According to r²SCAN, an In atom (bonded to 6 O; to 5 O without the defect; 3.95 Å from the defect) at an O vacancy holding two H (charge 0; as two H on metals; the missing O was bonded to 1 Ga and 2 Zn; nearest metals Zn at 1.5 Å, Zn at 2.7 Å, Zn at 2.8 Å, Zn at 3.5 Å and Ga at 3.5 Å) in amorphous InGaZnO4 (remark: such values missed their lab check, which had only other elements; a learned potential made the glass; the structure isn't a minimum in HSE06; includes a lasting rearrangement of the glass) has a C_Q(¹¹⁵In) of -150 MHz and a quadrupole asymmetry parameter η of 0.04.